Simulation summary

O-deficient site (V_O) with added H close to the a-ZrO₂/a-Al₂O₃ interface, 0.9 Å deep in a-Al₂O₃, measured from interface 1 | HSE06 (remark: one site in one model; the passivant doesn't stay bonded at the defect; a nearby site is lower; a lower state of another sort isn't counted; includes a wider rearrangement of the stack; its depth differs with its charge; this method missed its lab check) | transition level above valence band of amorphous ZrO2 (+3/+1) 2.98 eV
O-deficient site (V_O) with added H close to the a-ZrO₂/a-SiO₂ interface, 0.3 Å deep in a-ZrO₂, measured from interface 1 | HSE06 (remark: one site in one model; the passivant doesn't stay bonded at the defect; includes a wider rearrangement of the stack; this method missed its lab check) | transition level above valence band of amorphous ZrO2 (+3/+1) 2.71 eV